Computed values

According to PBEsol, neutral nitrogen at an interstitial site in Pt9Sn2Sb [P4/mmm] (24-atom supercell) has a density of states within about 0.4 eV of the Fermi energy of 0.447 states/eV per atom. According to BEEF-vdW, a (101)-oriented surface of Co4PdAl5 [P4/mmm] (d_slab = 11.0 Å) (remark: doubtful: it includes the strain energy of another functional's geometry) has a γ_surf of 2.51 J/m^2. According to r2SCAN, the (100) surface of Ti2Pt2Pd [P4/mbm] (14.6 Å film) has an average nearest-neighbour interatomic distance of 2.617 Å, a slab thickness between the outermost nuclei of 14.24 Å and a minimum distance between any two atoms of 2.554 Å. At the PBEsol level, Pt6S7O [R32] shows a density of states within about 0.4 eV of the Fermi energy of 0.935 states/eV per atom.